DFT results

Within GGA-PBE, Pt₂Ni₂SiGe₃ (Pm, #6) (+3.6% uniaxial strain along [010], other dimensions held) is found to have a mean NN distance of 2.438 angstrom, a smallest first-neighbour distance of silicon of 2.354 angstrom and a first-shell Si bond distance (max.) of 3.012 angstrom. Within PET-OMat-S (machine-learned potential), the hafnium ruthenium nitride HfRuN (Pm, #6) is found to have a V/N of 13.4 Å³/atom. the calcium lead tin oxide CaPbSn₂O₆ (Amm2, #38) was studied in LAK, where its calculated min. direct gap equals 3.158 eV. Zn₂SbBr (P3m1, #156) (+3% uniaxial strain along [1-100]) was studied in vdW-DF-cx, where its average DOS within approximately ±0.2 eV of the Fermi level equals 0.119 states/eV per atom.